Simulation summary

At the detailed balance with unit sticking on rev-vdW-DF2 level, the BH3 adsorbate on Mo(110) (remark: this method missed its lab check on binding energies) shows a log10 of the desorption rate constant in s⁻¹ at 200 °C of -14.5, a log10 of the desorption rate constant in s⁻¹ at 300 °C of -9.0 and a log10 of the desorption rate constant in s⁻¹ at 400 °C of -5.2.
At the detailed balance with unit sticking on rev-vdW-DF2 level, SiI3OH adsorbed on the Si-terminated (112) surface of tetragonal MoSi2 (remark: this method missed its lab check on binding energies) shows a log10 of the desorption rate constant in s⁻¹ at 200 °C of 9.9, a log10 of the desorption rate constant in s⁻¹ at 300 °C of 11.3 and a log10 of the desorption rate constant in s⁻¹ at 400 °C of 12.2.
At the detailed balance with unit sticking on r2SCAN+rVV10//rev-vdW-DF2 level, MeCpH adsorbed on Ru(0001) (MeCpH: 1-methylcyclopentadiene) (remark: the same calculation in rev-vdW-DF2 missed its lab check on binding energies) shows a log10 of the desorption rate constant in s⁻¹ at 200 °C of -11.0, a log10 of the desorption rate constant in s⁻¹ at 300 °C of -5.8 and a log10 of the desorption rate constant in s⁻¹ at 400 °C of -2.3.